Computed values

- Mg₂Cd₂S₂TeSe (Pm): LDA (remark: doubtful: it includes the strain energy of another functional's geometry) energy of mixing from MgCdSSe and MgCdSTe in the Pmc21 structure 8.187 meV/atom